Simulation summary

Compound, System, Functional, Remark, Result
the reaction SiH2I2* → SiH2I* + I* on Si-terminated tetragonal WSi2(112) precovered with 4.0 N(CH3)2 per nm², 1.24 nm² cell, harmonic transition-state theory on rev-vdW-DF2, "this method missed its lab check on clean surfaces' barriers; the barrier may be too high, as the path starts above the reactants' lowest state; the saddle has no imaginary mode on a rigid slab; the layer rearranges into a higher form than its reference, and a lower one may exist", "log10(k_f/s⁻¹) at 200 °C 3.5; log10(k_f/s⁻¹) at 300 °C 5.0; log10(k_f/s⁻¹) at 400 °C 6.0; 300 °C reverse rate constant per site at unit coverages, log10(k/s⁻¹) -2.4; log10 of the probability of reaction per impinging gas molecule at 300 °C, provided the layer does not block it -8.9"
dissociation step *Al(CH₃)Cl₂ → *AlCl₂ + *CH₃ on the (110) facet of RuAl terminated by both Al and Ru, -, harmonic transition-state theory on rev-vdW-DF2, this method missed its lab check on barriers, "log10(k_f/s⁻¹) at 200 °C 9.3; log10(k_f/s⁻¹) at 300 °C 9.8; log10(k_f/s⁻¹) at 400 °C 10.2; 300 °C reverse rate constant per site at unit coverages, log10(k/s⁻¹) 10.2; log10 of the reaction probability per gas-surface collision at 300 °C 0.0"
"H elimination from adsorbed Ir(hfac)(CO)₂, Ir(hfac)(CO)₂* → Ir(CF₃C(O)CC(CF₃)O)(CO)₂* + H*, on Ir(111) at an Al precoverage of 11.2 nm⁻²", "1.61 nm² cell, hfac: hexafluoroacetylacetonate", harmonic transition-state theory on r2SCAN+rVV10//rev-vdW-DF2, "the same calculation in rev-vdW-DF2 missed its lab check on clean surfaces' barriers; the surface itself rearranges; it may split as it lands; the layer rearranges into a higher form than its reference, and a lower one may exist; the search may have missed a lower arrangement of the layer; only an estimate, as no saddle converged; may be too fast, as any rise to the separated fragments isn't counted; further bonds break past the saddle", log10(k_f/s⁻¹) at 200 °C -10.8; log10(k_f/s⁻¹) at 300 °C -6.5; log10(k_f/s⁻¹) at 400 °C -3.5
the reaction Al(C2H5)2(acac)* → Al(C2H5)(acac)* + C2H5* on Al-terminated NiAl(100), acac: acetylacetonate, harmonic transition-state theory on r2SCAN+rVV10//rev-vdW-DF2, the same calculation in rev-vdW-DF2 missed its lab check on barriers, "log10(k_f/s⁻¹) at 200 °C 9.0; log10(k_f/s⁻¹) at 300 °C 9.5; log10(k_f/s⁻¹) at 400 °C 9.8; 300 °C reverse rate constant per site at unit coverages, log10(k/s⁻¹) 2.3; log10 of the reaction probability per gas-surface collision at 300 °C 0.0"